- TiVO4 (I-4m2, No. 119), relaxed from the Imm2 structure: MACE-MPA-0 (machine-learned potential) energy relative to the P21/c phase 5.59 meV atom⁻¹
- YAl3Ga2N6 (P3m1, No. 156): DFT-PBE enthalpy of formation -0.7 eV atom⁻¹
- GaAlS3 (R-3, No. 148): DFT-PBEsol bulk modulus B 98 GPa
- Ni3Fe (Pmmn, No. 59), (001) plane strained biaxially by +3%, remaining dimensions unchanged: PET-OMat-S (machine-learned potential) strain-induced change in total energy 24.10 meV atom⁻¹, average in-plane stress (σ_xx + σ_yy)/2 (tensile > 0) 11.01 GPa
- InAlS3 (P63/mmc, No. 194), 6 GPa: DFT-PBE softest optical mode frequency at q = 0 (negative if unstable) 43.32 cm⁻¹, mean high-frequency relative permittivity 7.313, long-wavelength refractive index n_∞ averaged over polarisation directions 2.704
- ordered CrW0.5Mo0.5N2 (P3m1, No. 156), (0001) biaxial strain, ε = +0.8%: PET-OMAD-S (machine-learned potential) strain-induced change in total energy 2.273 meV atom⁻¹, average in-plane stress (σ_xx + σ_yy)/2 (tensile > 0) 5.020 GPa
- HfWO4 (Cmmm, No. 65), -3% axial strain in the [001] direction: DFT-r2SCAN lattice parameter along the a axis 6.823 Å, cell length b 7.023 Å, cell parameter along the c axis 2.960 Å, mass per unit volume 9.983 g cm⁻³, avg. NN distance r_NN 2.027 Å, smallest first-neighbour distance of tungsten 2.001 Å
- ordered Sc0.8Al0.2N (R-3m, No. 166), +2.4% axial strain in the [0001] direction: DFT-PBEsol strain-induced change in total energy 7.984 meV atom⁻¹, tension-positive uniaxial stress 10.30 GPa
- CrMoN2 (R-3m, No. 166): DFT-PBEsol (remark: not the ground state) average DOS within approximately ±0.2 eV of the Fermi level 0.642 states/eV per atom, mean Fermi velocity ⟨v_F⟩ 3.660 10⁵ m/s, spin polarisation in the vicinity of the Fermi level 38.16 %, largest on-site spin moment 2.504 μ_B
- SnHgS2 (R3m, No. 160): rev-vdW-DF2 softest optical mode frequency at q = 0 (negative if unstable) 20.79 cm⁻¹
- ordered Cd0.25Zn0.75S0.5Se0.5 (R3m, No. 160), (11-20) biaxial strain, ε = +2.4%: DFT-PBEsol strain-induced change in total energy 9.304 meV atom⁻¹, average in-plane stress (σ_xx + σ_yy)/2 (tensile > 0) 2.777 GPa
- Zn4Ga2O7 (P63/mmc, No. 194), +0.75% axial strain in the [11-20] direction: DFT-PBEsol average volume per atom 11 Å^3/atom
- Ga2PBi (R3m), -1% uniaxial strain along [0001]: DFT (LDA) average volume per atom 25 Å^3/atom
- CoNi2Cu4 (Imm2, No. 44), +2.25% axial strain in the [010] direction: DFT-PBE longest center-to-vertex distance in the Co coordination polyhedron 2.572 Å, mean transverse strain ε_trans -0.811 %
- ordered WS1.5Se0.5 (P3m1, No. 156): PBE+D3(BJ) bulk modulus B 64 GPa
- MgSn5O6 (Cm, No. 8), 5 GPa: PBE+D3(BJ) (remark: doubtful: the gap is so narrow that the bands may be inverted) hole effective mass (harmonic mean over directions) 0.690 mₑ
- beta-molybdenum disilicide, (0001) biaxial strain, ε = +3.6%: DFT-PBE softest optical mode frequency at q = 0 (negative if unstable) 183.7 cm⁻¹
- YSc3Al3N7 (R3m), +3.6% biaxial strain in the (0001) plane: DFT-PBEsol (0001) out-of-plane strain -1.435 %
- PtPd2IrSi4 (Pm, No. 6): MACE-MPA-0 (machine-learned potential) average volume per atom 15 Å^3/atom
- Ba2GeMoO6 (P4/mmm): DFT-PBE bulk modulus B 111 GPa
- Pb2WO5 (C2/m, No. 12): DFT-PBE enthalpy of formation -1.8 eV atom⁻¹
- rhombohedral lanthanum oxyfluoride: PET-OMat-S (machine-learned potential) (remark: without LO-TO splitting) top zone-centre optical mode 452 cm⁻¹
- Ta2Co3Ag (R-3m, No. 166): MACE-MPA-0 (machine-learned potential) softest optical mode frequency at q = 0 (negative if unstable) -46.24 cm⁻¹
- CdAs2O6 (cadmium metaarsenate) (P-31m, No. 162), (0001) biaxial strain, ε = +0.75%: DFT-PBEsol total (electronic + ionic) dielectric constant 11